Computed values

TaSi (Immm, orthorhombic) was studied in r2SCAN, where its intraband plasma frequency equals 2.12 eV, its Fermi velocity vF (rms) equals 4.62 ×10⁵ m/s, its λ × ρ0 equals 53.4 ×10⁻¹⁶ Ω m², its minimum plasma frequency equals 2.02 eV, its largest principal plasma frequency equals 2.20 eV and its ρλ product along the best axis equals 49.9 ×10⁻¹⁶ Ω m².
BaPtCuAl (R3m, rhombohedral) was studied in r2SCAN, where its principal EFG component Vzz at the Ba site equals -19.0 ×10²¹ V/m², its Ba quadrupolar asymmetry parameter ηQ equals 0.00, its magnitude of e²qQ/h at the Ba site equals 108 MHz, its highest Ba NQR frequency equals 54.2 MHz, its principal EFG component Vzz at the Cu site equals 6.59 ×10²¹ V/m² and its Cu quadrupolar asymmetry parameter ηQ equals 0.00.